{"formula": "rhombohedral niobium rhenium sulfide Nb3ReS8", "sg": "R3m", "xc": "r2SCAN+D3(BJ)", "E_form [eV/atom]": -1.21}
{"formula": "monoclinic intermetallic BaZnCu2", "sg": "C2/m", "xc": "HSEsol", "remark": "doubtful", "electronic density of states near the Fermi level (within about 0.4 eV) [states/eV per atom]": 0.439}
{"formula": "trigonal hafnium titanium telluride HfTi2Te6", "sg": "P-31m", "xc": "HSE06+D3(BJ)", "incompressibility [GPa]": 41}
{"formula": "hexagonal Li2Ca2SbBi", "sg": "P-6m2", "xc": "optB88-vdW", "volume [A^3/atom]": 25.3}
{"formula": "rhombohedral francium iron fluoride FrFeF6", "sg": "R-3m", "xc": "DFT (PBEsol)", "incompressibility [GPa]": 13}
{"formula": "cubic intermetallic V6PtMg", "sg": "Pm-3", "xc": "DFT (PBEsol)", "volume [A^3/atom]": 13.7}
{"formula": "tetragonal GaAg2BSe4", "sg": "I-4", "xc": "PET-OMAD-S (machine-learned potential)", "C44 [GPa]": 16.16, "frequency of the highest optical mode at Γ in the computed cell [1/cm]": 535.2, "Hill-averaged Poisson ratio": 0.382, "longitudinal sound speed in the polycrystalline material [km s⁻¹]": 3.895, "transverse sound velocity v_t of the polycrystalline aggregate [km s⁻¹]": 1.703, "Θ_D (elastic) [K]": 206.2}
{"formula": "orthorhombic Cu2SiSe3", "sg": "Imm2", "xc": "r2SCAN-L", "electronic density of states near the Fermi level (within about 0.2 eV) [states/eV per atom]": 0.092}